Calculated properties

## C1 Rh1 Ti2 (R3̄m), S_C, 1 out of 7
r2SCAN meta-GGA results
DOS within ~0.4 eV of EF: 0.602 states/eV per atom

## Al12 Co1 Cu1 (Cmmm)
r²SCAN-L results
DOS within ~0.4 eV of EF: 0.385 states/eV per atom

## corundum-type titanium(III) oxide (R3̄c), Cu_Ti, 1 out of 16
r2SCAN meta-GGA results
DOS within ~0.4 eV of EF: 0.419 states/eV per atom

## Ga6NAs4Sb (Cm), neutral Ga interstitial, 36-atom cell
DFT-LDA results
DOS within ~0.4 eV of EF: 0.140 states/eV per atom

## CoSi4 (P3121)
optPBE-vdW results
remark: doubtful: the average over energy may be far from the value at the Fermi level itself, and can even change the other way
DOS within ~0.4 eV of EF: 0.234 states/eV per atom

## Au1 Er1 Ru1 Sn1 (I4̄m2)
HSE12s results
DOS within ~0.4 eV of EF: 0.445 states/eV per atom
near-EF spin polarization: -0.34 %
largest local spin magnetic moment μ_spin: 3.045 μB

## Al1 Pt2 Ti1 (P4/mmm), V_Al (q = 0), 32-atom supercell
HSE06 hybrid DFT results
DOS within ~0.4 eV of EF: 0.455 states/eV per atom

## Nb3 S4 (P6₃/m), Ta_Nb, 1 out of 12
rev-vdW-DF2 results
DOS within ~0.4 eV of EF: 0.440 states/eV per atom

## S2 Se6 Ta1 W3 (P3m1)
rev-vdW-DF2 results
DOS within ~0.4 eV of EF: 0.216 states/eV per atom

## Mg4RhGa (I4/mcm), neutral Mg vacancy, 24-atom cell
DFT (PBEsol) results
DOS within ~0.4 eV of EF: 0.414 states/eV per atom

## L12 Pt3In (Pm-3m), Ir substituting for Pt, 1 in 24
DFT-LDA results
DOS within ~0.4 eV of EF: 0.726 states/eV per atom

## Fe1 N6 Ti5 (C2/m)
DFT (PBEsol) results
remark: not the ground state
DOS within ~0.4 eV of EF: 0.427 states/eV per atom
near-EF spin polarization: -6.14 %
largest local spin magnetic moment μ_spin: 3.006 μB

## Cu6 Zn1 (R3̄), Li_Zn, 1 out of 4
HSE06 hybrid DFT results
DOS within ~0.4 eV of EF: 0.235 states/eV per atom

## Al2 C1 N1 Nb4 (P3̄m1)
DFT-LDA results
DOS within ~0.4 eV of EF: 0.377 states/eV per atom

## HfPt4Se10 (P-3m1)
SOGGA results
DOS within ~0.4 eV of EF: 0.233 states/eV per atom

## Fe6CSi2 (P-62m)
DFT (PBEsol) results
DOS within ~0.4 eV of EF: 0.833 states/eV per atom
near-EF spin polarization: -50.75 %
largest local spin magnetic moment μ_spin: 2.069 μB